First-principles data

[r2SCAN] N at the Σ17 (410) symmetric tilt grain boundary about [001] in fcc Cu, interstitial solute, N/A = 1.26 nm⁻²: d_min(N-Cu) = 1.92 angstrom, Q_Bader of solute N = -1.25 e, solute-induced expansion normal to the boundary (relative to the clean boundary) = 0.07 angstrom